ordered GeSe₀.₇₅S₀.₂₅ in P1̄, Se-on-Ge antisite, 2i site at (0.24, 0.62, 0.62); r²SCAN+rVV10 with HSE06 band edges (remark: further charges may be stable); (0/2-) thermodynamic transition level above the valence band edge 0.63 eV; (0/2-) thermodynamic transition level below the conduction band edge 0.82 eV